Calculated properties

Crystal, Case, Method, Remark, "Minimum barrier for a single hop converting M–H to hydroxyl, q = +1 [eV]"
H-occupied O vacancy in amorphous In-Zn oxide with In:Zn = 1:1, mean over sites, DFT (r2SCAN), a learned potential made the glass; not checked against measurements; in r2SCAN it would probably ionise first at some sites, 1.19